Calculated properties

## I-42m NiSi3P4(102) on R-3 ZnPdF6(01-12)
r2SCAN+rVV10 with HSE06 band edges results
valence band offset of the film with respect to the substrate: 3.06 eV
conduction band offset of the film with respect to the substrate: 0.07 eV

## tetragonal Ga2AsP(112) [zincblende (110)] on a tetragonal AlGaAs2(100) [zincblende (110)] substrate, fit 4
r2SCAN+rVV10 results
interface separation work (W_sep): 1.94 J/m^2
minimum film–substrate interatomic distance: 2.38 Å
interfacial dipole: 0.11 eV